| crystal | symmetry | observed | theory | remark | energy of formation [eV per atom] |
|---|---|---|---|---|---|
| IrNaCs$_{2}$O$_{6}$ | Fm$\bar{3}$m, cubic | - | HSE06 | - | -0.78 |
| ZnAgBaAs$_{2}$ | I$\bar{4}$m2, tetragonal | - | SevenNet-l3i5 (machine-learned potential) | - | -0.57 |
| ZnPtMg$_{2}$Sr | I4mm, tetragonal | - | r²SCAN | - | -0.53 |
| Tl$_{2}$AsBi | I$\bar{4}$2d, tetragonal | - | LDA | - | 0.18 |
| Al6Pb5 | R-3c | - | PBEsol | - | 0.34 |
| chalcopyrite ZnGeAs$_{2}$ | I$\bar{4}$2d, tetragonal | formation enthalpy -73.2 kJ/mol, or -0.19 eV/atom | LAK | - | -0.26 |
| GaAl$_{3}$PAsSb$_{2}$ | Amm2, orthorhombic | - | PET-OMAD-S (machine-learned potential) | - | -0.24 |
| Zn$_{2}$Y$_{3}$ | Cmmm, orthorhombic | - | PBEsol | - | -0.21 |
| Be$_{2}$Ge$_{2}$PBi$_{3}$ | C2, monoclinic | - | r2SCAN+D3(BJ) | - | 0.14 |
| CdNi$_{6}$Nb | P4/mmm, tetragonal | - | PBEsol | - | -0.16 |
| Zn$_{2}$MgSe$_{2}$Te | Imm2, orthorhombic | - | r²SCAN | - | -0.90 |
| NiPtAl2 | P4/mmm | - | MACE-MPA-0 (machine-learned potential) | - | -0.80 |
| Cu$_{2}$Ge | P$\bar{6}$2m, hexagonal | - | PET-OMat-S (machine-learned potential) | - | 0.06 |
| Zn$_{3}$BeAt$_{8}$ | C2, monoclinic | - | r2SCAN+rVV10 | doubtful: it includes the strain energy of another functional's geometry | -0.68 |
| In6BiSbTe4 | C2/m | - | PBEsol | - | -0.19 |
| MoTaCSe$_{2}$ | P3m1, trigonal | - | HSE06+D3(BJ) | - | -0.63 |